Task: estimate the SevenNet-l3i5 (machine-learned potential) result for a Si-on-Ge substitution in Sr<sub>3</sub>GeO (Imma) (1 in 8).
Answer: substitution energy 0.55 eV